Simulation summary

Q: What does r²SCAN give for Co<sub>4</sub>CuAgSn<sub>8</sub> in No. 12?
A: The mean separation ⟨d⟩ between copper and its 8 closest neighbors is 2.739 Å and the mean separation ⟨d⟩ between silver and its 8 closest neighbors is 2.806 Å.

Q: What does r²SCAN give for Ca<sub>6</sub>CuPd<sub>2</sub>Au<sub>3</sub> in No. 65?
A: The mean separation ⟨d⟩ between copper and its 8 closest neighbors is 3.074 Å.